| compound | space group | system | functional | remark | vacuum work function [eV] |
|---|---|---|---|---|---|
| TiCo | - | (001) film, about 8 Å thick, with Ni for the outermost Co | HSE06 | - | 4.3 |
| Hf8Si | I4/mmm | (100) surface, 13.9 Å film | r²SCAN | - | 3.6 |
| IrAl2 | P-62m | (10-10) surface, film 6.1 angstroms in thickness | PBEsol | - | 4.7 |
| Au5Zn2 | C2/c | (001) surface, film 11.0 angstroms in thickness | r2SCAN+SOC | - | 4.8 |
| RuB | P63/mmc | (10-10) surface, 7.4 Å film | r2SCAN+SOC | - | 5.1 |
| GaSnBi | - | film, in (110) orientation,, roughly 12 Å in thickness, outermost Ga sites occupied by Al | r²SCAN | - | 4.1 |
| Ir2NiO6 | P42/mnm | (100) surface, film 8.9 angstroms in thickness | PBEsol | - | 6.4 |
| Ca2RhZn3 | - | film, in (10-10) orientation,, ca. 9 Å thick, in the ordered crystal's own setting | mBEEF | - | 2.7 |
| alpha-TiCl3 | R-3 | sheet, 2 layers | LDA | - | 5.3 |
| Ni7GaAs2 | I4/mmm | (100) surface, film 5.4 angstroms in thickness | r2SCAN+rVV10 | doubtful: the cells may differ in a second way, such as a distortion that only some of them made, so their differences needn't come from the stated change | 4.6 |
| Ag2RhBr6 | P-31m | nanosheet, number of layers: 2 | r2SCAN+D3(BJ) | - | 6.4 |
| YbNi4P2 | P42/mnm | (001) surface, film 7.1 angstroms in thickness | r²SCAN | - | 4.2 |
| Ti2Ru3Sb2 | R3m | (11-20) surface, film 8.7 angstroms in thickness | N12 | - | 3.7 |
| CuZnBi | F-43m | (110) surface, 6.6 Å film | BEEF-vdW | - | 4.5 |
| SrSn2Te3 | C2/m | (010) surface, 6.8 Å film | r²SCAN | - | 5.0 |
| SrCaNb2O6 | I-42m | (100) surface, film 8.4 angstroms in thickness | PBEsol | - | 2.8 |
| Zr6IrCu5 | Cmmm | (010) surface, 13.6 Å film | r²SCAN | - | 3.7 |
| CaMgAgGa | F-43m | (110) surface, film 7.3 angstroms in thickness | HSE06 | - | 3.5 |
| LaYCu2Si2 | P-3m1 | (11-20) surface, film 6.2 angstroms in thickness | HSE06 | doubtful: the cells may differ in a second way, such as a distortion that only some of them made, so their differences needn't come from the stated change | 3.9 |
| La4YIn5 | P4/mmm | (110) surface, film 10.8 angstroms in thickness | EV93 | - | 2.6 |
| Cr3CAs | Cmcm | (110) surface, 5.6 Å film | PBEsol | not the ground state | 4.1 |
| orthorhombic gadolinium manganite | - | (100) surface, film 11.1 angstroms in thickness | PBEsol | not the ground state | 3.9 |
| Sc2RuZn2 | I4/mmm | (101) surface, film 12.6 angstroms in thickness | PBEsol | - | 3.1 |
| CoPdNi2 | I-4m2 | (100) surface, 7.1 Å film | HISS | doubtful | 4.4 |